{"formula": "hexagonal SnCoMn", "sg": "P63/mmc", "xc": "DFT (PBEsol)", "density of states within about 0.2 eV of the Fermi energy [states/eV per atom]": 0.758, "spin polarization P close to the Fermi level [%]": -16.89, "maximum local spin moment [Bohr magnetons]": 2.817}